Computed values

Calculations on Ir substituting for Al at the Σ3 (112)[1-10] symmetric tilt grain boundary in IrAl with the CsCl structure (boundary-plane supercell of 0.88 nm² containing one antisite atom) with RPBE (remark: not checked against measurements) yield an E_seg at the most stable segregation site, relative to a substitutional site in bulk IrAl (negative if bound) of -1.44 eV.